| compound | system | method | remark | result |
|---|---|---|---|---|
| 180° domain wall parallel to (11-20) in AlN (wurtzite, P6_3mc) | the armchair inversion boundary | r2SCAN+rVV10 | - | mean bond length of Al (inside a domain) 1.889 Å; mean bond length of Al (at the wall) 1.882 Å; mean bond length of Al (at the moving wall's transition state) 1.878 Å |
| rutile TiO2 with 2 Al for Ti and 1 O vacancy in 8 formula units | lowest arrangement found, (001) film at -1% biaxial strain, space group Cm | r2SCAN+rVV10 | not checked against measurements | mean bond length of Al 1.867 Å; shortest bond of Al 1.781 Å; effective coordination number of Al 5.5; largest displacement of Al from its ideal site 0.28 Å; mean bond length of Ti 1.923 Å; shortest bond of Ti 1.754 Å |
| oxygen-deficient Al-doped rutile TiO2 (2 Ti-site Al and 1 O vacancy in 16 f.u.) | lowest arrangement found, (001) film at -2% biaxial strain, space group Fmm2 | r2SCAN+rVV10 | not checked against measurements; the rutile cell can't hold a distortion that may lower it | mean bond length of Al 1.888 Å; shortest bond of Al 1.866 Å; effective coordination number of Al 6; largest displacement of Al from its ideal site 0.06 Å; mean bond length of Ti 1.927 Å; shortest bond of Ti 1.752 Å |
| the 180° domain wall on (31-40) in wurtzite AlP | an IDB* with a kink every 3½ cells, whose step moves those kinks, at -3% biaxial strain across the polar axis | r2SCAN+rVV10 | - | mean bond length of Al (inside a domain) 2.334 Å; mean bond length of Al (at the wall) 2.324 Å; mean bond length of Al (at the moving wall's transition state) 2.321 Å |
| 180° domain wall parallel to (21-30) in Al0.500Sc0.500N (wurtzite, P6_3mc) | an IDB* with a kink every 2½ cells, whose step moves those kinks, one random arrangement of 216 sites | r2SCAN+rVV10 | - | mean bond length of Al (inside a domain) 1.925 Å; mean bond length of Sc (inside a domain) 2.120 Å; mean bond length of Al (at the wall) 1.931 Å; mean bond length of Sc (at the wall) 2.138 Å |